Calculated properties

HfYB4 (P6/mmm, hexagonal) (2/2 superlattice) was studied in PBEsol, where its density of states within about 0.4 eV of the Fermi level equals 0.232 states/eV per atom. Within PET-OMat-S+D3(BJ) (machine-learned potential), WAl2Ba3O9 (P-3m1, trigonal) is found to have a shear modulus (Hill average) of 58.70 GPa, a Young's modulus (Hill average) of 154.7 GPa, an elastic constant C11 of 281.1 GPa, an elastic constant C12 of 94.41 GPa, an elastic constant C13 of 50.97 GPa and an elastic constant C33 of 314.6 GPa. Within PET-OMat-S (machine-learned potential), TiCo4Ge3 (I4/mmm) is found to have a volume of 12.4 Å³/atom. Within PET-OMat-S (machine-learned potential), D022 Ni3Ta (I4/mmm, tetragonal) (-2.4% (001) biaxial strain) is found to have an energy relative to the unstrained cell of 15.21 meV/atom and a mean in-plane stress, positive in tension of -8.780 GPa. As measured, SnO2 (rutile, P42/mnm) has a highest zone-centre phonon of 776 cm⁻¹ (single crystal, B2g, Raman). Within r2SCAN+D3(BJ), SnO2 (Ibam, orthorhombic) (remark: without LO-TO splitting) is found to have a highest zone-center phonon of 891 cm-1. Experimentally, ScLaO3 (perovskite, Pnma) has a density of 5.786 g/cm³ (from unit-cell volume). ScLaO3 (R-3, rhombohedral) was studied in r2SCAN, where its lattice constant a equals 5.691 Å, its lattice constant c equals 15.36 Å, its density equals 5.362 g/cm³, its mean distance to the nearest neighbour equals 2.149 Å and its mean distance from Sc to its 6 nearest neighbours equals 2.142 Å. Within PET-MAD-S 1.6 (machine-learned potential), Ru3W (Cmmm, orthorhombic) (lattice parameters set to WMo3 values) is found to have a lowest optical phonon at the zone centre (negative if imaginary) of -186.5 cm⁻¹. Na2RbCs3Sb2 (P3m1, trigonal) was studied in LDA, where its volume equals 40.6 Å³/atom. ZrTe (P4/nmm, tetragonal) was studied in PBEsol, where its lowest optical phonon at the zone centre (negative if imaginary) equals 65.44 cm⁻¹. 1T-NbS2 was studied in HSE06+D3(BJ), where its density of states within about 0.4 eV of the Fermi level equals 0.396 states/eV per atom. Zn2Mg6N (Fm-3m, cubic) was studied in r2SCAN+rVV10, where its volume equals 17.2 Å³/atom. Within r2SCAN, AlIr2ZrY (I-4m2, tetragonal) (uniaxial strain ε = +2.4% along [001]) is found to have a calculated band gap of 0.00 eV. Within LDA, ordered In0.5Al0.5S (Pnma, orthorhombic) is found to have a volume of 22.0 Å³/atom. Within r2SCAN, LaLu2Cu (P4mm) is found to have a density of 8.598 g/cm³, a mean distance to the nearest neighbour of 3.103 Å, a lattice constant a of 3.487 Å, a lattice constant c of 8.772 Å and a mean distance from the Lu site to its first shell of neighbours of 3.415 Å. SiCN2 (Pmn21, orthorhombic) (+3% biaxial strain in (001), no Poisson relaxation) was studied in PBEsol+D3(BJ), where its mean electronic relative permittivity equals 5.706 and its long-wavelength refractive index (mean over directions) equals 2.389. Within PBEsol, AlCo4Nb (F-43m, cubic) is found to have a Poisson's ratio (Hill average) of 0.316, a longitudinal speed of sound in a polycrystal of 6.713 km/s, a transverse speed of sound in a polycrystal of 3.485 km/s and an elastic Debye temperature of 510.4 K. Within r2SCAN, A15 PbV3 (remark: doubtful; without LO-TO splitting) is found to have a highest zone-center phonon of 238 cm-1. Within LDA, SnCdCu2S2Se2 (C2, monoclinic) (+0.75% (001) biaxial strain) is found to have a calculated band gap of 0.00 eV. Within PBEsol, CuGeP2 (I-42d, tetragonal) is found to have a volume of 18.4 Å³/atom. cubic ZnO2 (-3% (001) biaxial strain) was studied in PBEsol, where its calculated smallest direct gap equals 2.296 eV. Within PET-OMAD-S (machine-learned potential), AlAg2Ca2 (Immm, orthorhombic) (remark: without LO-TO splitting) is found to have a highest zone-center phonon of 268 cm-1. Within PBEsol+U+SOC, RbAlIn2I6 (R3) is found to have a calculated smallest direct gap of 1.545 eV. Within BLYP, AlB3N4 (P-4m2) (at 6 GPa) is found to have a volume of 7.0 Å³/atom. GaCo3 (Fm-3m, cubic) was studied in AM05+SOC (remark: doubtful: the run may have ended in a false, metastable or unconverged electronic or spin state), where its magnetic moment equals 0.03 μB/atom.